First-principles data

An In atom (bonded to 6 O; 3.93 Å from the defect) at an O vacancy holding one H (charge +1; as H on metal; the missing O was bonded to 3 In; nearest metals In at 1.9 Å, In at 2.2 Å, In at 2.3 Å, Ga at 2.9 Å and Ga at 3.5 Å) in amorphous phase of InGaZnO4 (3 K/ps quench) was studied in r2SCAN (remark: such values missed their lab check, which had only other elements; a learned potential made the glass), where its QCC C_Q for In-115 equals -137 MHz and its asymmetry parameter of the nuclear quadrupole interaction equals 0.59.

A gain peak (mostly the O-H stretch of hydrogen-bonded OH bonded to Si) in the infrared difference spectrum (after less before, reacting groups only, field normal to the surface, 20 cm-1 line width) of the step O-H* + RuCp2 → O-Ru(C5H5)* + CpH on α-cristobalite SiO2(101) slab bearing 4.9 single silanols (≡Si-OH) per square nanometer of surface (supercell cross-section 1.6 nm²) was studied in r2SCAN+rVV10 (remark: such values missed their lab check in r2SCAN+rVV10; the product may have lower forms), where its harmonic wavenumber equals 3530 cm^-1.

Within RPBE-D3//r2SCAN+rVV10, MeSO3H adsorbed on hydroxylated α-Al2O3(0001), with 15.3 bridging OH per nm² (coverage 0.73 per nm², reacted: split into CH3SO3 (unbound) and H (on O), 1 O-H bond opened) (remark: not checked against measurements; other products may be lower) is found to have an adsorption energy of the reacted state relative to the gas-phase molecule (negative if exothermic) of -1.43 eV.

the gas-phase dissociation Ni(MeCp)(allyl)⁺ (rearranged) → Ni(MeCp)⁺ + allyl was studied in ωB97M-V//ωB97X-D3(BJ) (remark: not checked against measurements; the double hybrid and the other functionals disagree; a ground state's spin is unsure), where its dissociation energy at 0 K equals 3.02 eV.

Within r2SCAN, an O atom (bonded to 3 In and 1 Zn; 2.88 Å from the defect) at an O vacancy (charge +2; the missing O was bonded to 2 In and 1 Ga; nearest metals In at 2.1 Å, In at 2.2 Å, Ga at 2.2 Å, In at 3.2 Å and In at 3.9 Å) in amorphous mixed oxide of indium, gallium and zinc in the atomic proportions 4:1:1 (remark: not checked against measurements; a learned potential made the glass; without the cell's charged background, about 0.2 eV higher per unit of positive charge; with the core hole its sign may differ) is found to have an initial-state O 1s core-level shift (CLS) from the mean O binding energy in the defect-free film of 0.40 eV and an initial-state O 1s core-level binding energy shift relative to the same atom in the defect-free structure of 0.29 eV.

gaseous ReO2F (name: fluorodioxorhenium) was studied in ωB97X-D3(BJ), where its Re(center)–O(ligand) distance equals 1.673 Å, its distance between Re and F equals 1.838 Å, its angle F-Re-O equals 124 deg and its O–Re–O angle equals 112 deg.

Within harmonic transition-state theory on RPBE//rev-vdW-DF2, Al(CH3)3F(ads) → Al(CH3)2F(ads) + CH3(ads) on Rh(111) (remark: a bond is so stretched that an adsorbate may be little more than its pieces; a pose with a barely broken bond is lower; the path may not begin at the reactant's pose; DFT didn't follow the whole path) is found to have a log10 of the forward rate coefficient in s⁻¹ at 200 °C of 7.4, a log10 of the forward rate coefficient in s⁻¹ at 300 °C of 8.0 and a log10 of the forward rate coefficient in s⁻¹ at 400 °C of 8.5.

Within r2SCAN+rVV10, initially clean Ru(0001) after adsorption of 1.3 O atoms per nm² (0.76 nm^2 surface supercell) is found to have a pre-modification mean Bader charge of surface Ru that becomes bonded to 1 added O of -0.06 e, a mean atoms-in-molecules (AIM) Bader charge after the modification for surface Ru having 1 added O in its coordination shell of 0.23 e, an average backbond length to Ru before the modification for surface Ru bound to 1 of the added O (intact backbonds only) of 2.656 Å and an average length of the unbroken Ru–Ru back bonds after surface modification, for surface Ru atoms with 1 added O attached of 2.700 Å.

Within harmonic transition-state theory on rev-vdW-DF2, the reaction C2H5(a) → C2H4(a) + H(a) on δ-Ni2Si(100), Ni termination, b < a < c axis convention (remark: this method missed its lab check on barriers) is found to have a log10 of the forward rate coefficient in s⁻¹ at 200 °C of 11.6, a log10 of the forward rate coefficient in s⁻¹ at 300 °C of 11.8, a log10 of the forward rate coefficient in s⁻¹ at 400 °C of 12.1 and a log10 of the reverse rate constant in s⁻¹ at 300 °C, per site at unit coverages of 9.1.

Within HSE06, a vacancy of Zn next to interstitial H in zinc-blende ZnS in F-43m (in its lowest form at each charge) (remark: not checked against measurements) is found to have a minimum eigenvalue of the elastic dipole tensor P(q = -1), electron chemical potential at the VBM (positive for a defect that expands the host) of -3.2 eV, a middle principal elastic dipole moment at charge -1, Fermi level at VBM (sign convention: positive expands the crystal) of -1.1 eV and a maximum principal elastic dipole, charge -1, E_F − E_VBM = 0 (positive for expansion) of -1.1 eV.

the reaction Ir(acac)3* → Ir(acac)2* + acac* on Ir(111) precovered with 1.2 acac per nm² (1.61 nm² cell, acac: acetylacetonate) was studied in RPBE//rev-vdW-DF2 (remark: the barrier may be far too high, as the path may not begin at the reactant's lowest pose; the clean surface was searched harder than the layer; DFT didn't follow the whole path; the clean surface's value is doubtful), where its ΔE_TS relative to the clean surface (gas-phase reference for both) equals 1.39 eV.

A Ge vacancy in α-quartz germanium(IV) oxide in P3121 (lowest-energy configuration for each charge state) was studied in DD-r2SCAN (remark: depends on the cell's size; not checked against measurements), where its shift per unit pressure of the (0/-2) defect level measured from the valence band edge, E_T − E_V equals -100 meV/GPa and its pressure coefficient of the energy separation from the (0/-2) level up to the CBM equals 147 meV/GPa.

Within LAK ΔSCF on r2SCAN geometries, an In atom (with a share of the trapped electrons; neighbours O at 2.16, 2.20, 2.30 and 2.37 Å; nearest metal In at 2.81 Å; 4.07 Å from the defect) at interstitial H (charge -1; as a hydroxyl; nearest metals In at 2.6 Å, In at 2.7 Å, In at 3.0 Å, In at 3.0 Å and In at 3.1 Å) in amorphous mixed oxide of indium, gallium and zinc in the atomic proportions 3:1:2 (remark: not checked against measurements; a learned potential made the glass; the structure isn't a minimum in HSE06; it may ionize in a larger cell; metals trap two of the electrons, and in HSE06 such forms are almost never as stable as charge +1; includes a lasting rearrangement of the glass; without the cell's charged background, about 0.2 eV higher per unit of positive charge) is found to have an In 3d core-level shift (CLS) from the mean In binding energy in the pristine film of -0.49 eV.

Within r2SCAN+rVV10, the band of the antisymmetric C-H stretch of CH3 bonded to N (the lower in wavenumber of 2 such; 5 modes per cell) at the reacting site after the step Si-H* + Hf(NEtMe)4 → Si-Hf(NEtMe)3* + HNEtMe on (2×1)-reconstructed Si(100) surface with each dimer atom capped by a single H (supercell cross-section 1.2 nm²) (remark: the product may have lower forms) is found to have a lower end of the band's harmonic frequency range of 2986 cm^-1 and a highest harmonic normal-mode frequency within the band of 3022 cm^-1.

Mo(100) with one Mo atom 3.0 Å below the surface replaced by Al was studied in rev-vdW-DF2 (remark: this method missed its lab check on pure metals), where its substitution energy of Al for Mo relative to bulk Al and bulk Mo equals -0.64 eV and its segregation energy E_seg with respect to the same type of site at a depth of 4.6 Å (negative if this site is favoured) equals -0.54 eV.

A Hf atom (bonded to 6 O at 2.07 to 2.25 Å; 2.6 Å into the orthorhombic Hf0.5Zr0.5O2 from the electrode's outer plane that the polarization points towards) in a stack of orthorhombic Hf0.5Zr0.5O2 sandwiched between W(001) electrodes was studied in r2SCAN ΔSCF (remark: atoms' shifts narrowly missed their lab check; one small model of the interface; a final state screened by an electron from the metal, up to 1 eV under the poorly screened one; the oxide's binding energies are probably too high), where its Hf 4f chemical shift with respect to HfF4 vapour (solid's binding energy from the Fermi level, vapour's from the vacuum level) equals -8.93 eV.

Within rev-vdW-DF2, the Si3H8* ⟶ SiH3SiH2* + SiH3* dissociation on the mixed Ru/Si-terminated (110) facet of RuSi (CsCl type) (remark: the barrier may be too low, as DFT didn't follow the whole path; it probably has a faster way to split) is found to have a transition-state Si–Si bond length for the bond being broken of 3.81 Å, a magnitude of the imaginary frequency at the transition state in the rigid-slab approximation of 57 cm^-1, a transition-state net Bader charge of the adsorbate of 0.30 e and a zero-point energy correction to the forward activation energy of -0.05 eV.

Within HSE06 on r2SCAN+rVV10 geometries, a slab model of the tetragonal HfO2 (100) surface (P42/nmc, free-standing, 8 cation layers) (indexing cell: 3.6 × 3.6 × 5.2 Å, surface substitution: O → 2 F, count on each face: 1 per 37 Å² cell) (remark: not checked against measurements) is found to have a bulk energy of the parent phase with respect to monoclinic P21/c bulk of 154.7 meV per cation.

Within HSE06, an O vacancy holding one H in amorphous In-Ga-Zn oxide (In:Ga:Zn = 1:1:2) (mean over 3 sites with 1 Ga + 2 Zn around the site, Fermi level at the conduction band minimum, against ½O2 and ½H2) (remark: a learned potential made the glass; not checked against measurements) is found to have a ΔE_f (charge +1) of 3.07 eV.

Within HSE06, a Zn vacancy in wurtzite zinc monoxide (charge +1, spin 3/2, about C3v symmetry, nucleus: Zn with 4 O at 1.94 to 2.01 Å, 2.01 Å from the atom with the most spin, mean of 3 alike) (remark: the isotropic part lacks core polarization) is found to have a ⁶⁷Zn HFC tensor eigenvalue of least magnitude of -4.86 MHz, a zinc-67 hyperfine interaction along the principal axis of intermediate coupling strength of -7.09 MHz and a ⁶⁷Zn principal hyperfine coupling constant (largest in magnitude) of -7.22 MHz.

Within RPBE on rescaled rev-vdW-DF2 geometries, P in place of one Ti atom in the top plane of the Si/Ti-terminated C54-TiSi2(131) surface (lattice parameters a < b < c) (remark: the same calculation in rev-vdW-DF2 missed its lab check on pure metals; metastable, as the impurity lies lower away from the site) is found to have a substitutional incorporation energy (P source: gaseous PH3 minus 3/2 H2, Ti sink: crystalline Ti) of 1.26 eV and a segregation energy E_seg with respect to the same type of site at a depth of 4.6 Å (negative if this site is favoured) of -2.47 eV.

The reaction Et2S → C4H9S* + H* (by C-H scission, with the H going to the surface's N; Et2S = diethyl sulfide) on pristine (100) surface of TiN (at a gas pressure of 10 Pa, in a 1.16 nm² simulation cell) was studied in transition-state theory on optB88-vdW//r2SCAN+rVV10 (remark: r2SCAN+rVV10 missed its lab check on sticking probabilities; with estimated vibrations), where its log10 of the rate constant from the adsorbed state in s⁻¹ at 250 °C equals 2.8.

Within r2SCAN, an In atom (bonded to 5 O; 3.65 Å from the defect) at interstitial H (charge +1; as a hydroxyl; nearest metals Zn at 2.7 Å, In at 2.7 Å, In at 2.9 Å, Zn at 3.0 Å and In at 3.2 Å) in amorphous indium zinc oxide with an atomic In:Zn ratio of 2:1 (remark: not checked against measurements; a learned potential made the glass; without the cell's charged background, about 0.2 eV higher per unit of positive charge; with the core hole its sign may differ) is found to have an initial-state In 1s core-level shift (CLS) from the mean In binding energy in the defect-free film of -0.27 eV and an initial-state In 1s core-level binding energy shift relative to the same atom in the defect-free structure of -0.15 eV.

Within r2SCAN+SOC + Boltzmann transport with a constant mean free path, CsCl-type ScPd (r2SCAN-relaxed structure) (remark: the same calculation in r2SCAN missed its lab check) is found to have an ordinary Hall coefficient R_0 in the weak-field limit at 295 K (negative for electron-like carriers) of -0.422 ×10⁻¹⁰ m³/C.